Simulation summary

formula & space group & method & cell volume per atom [Å³/atom] \\
\hline
UHf₂₂SnO₂₄N₁₆ & P1 & r2SCANh & 14 \\